formula & space group & functional & V/N [A^3/atom] \\
\hline
Mn7ZnN2 & P4/mmm & DFT (r2SCAN) & 12.1 \\